DFT results

Hf<sub>5</sub>Fe<sub>4</sub>Ga (space group P4/mmm, no. 123)
functional: GGA-PBEsol
Hill-averaged Young's modulus: 169.1 GPa
c<sub>11</sub>: 269.3 GPa
c<sub>12</sub>: 95.26 GPa
c<sub>13</sub>: 136.9 GPa
c<sub>33</sub>: 222.9 GPa
c<sub>44</sub>: 64.79 GPa

Li<sub>2</sub>Ba<sub>2</sub>AsBi (space group Ama2, no. 40)
functional: GGA-PBEsol
theoretical bandgap energy: 0.6 eV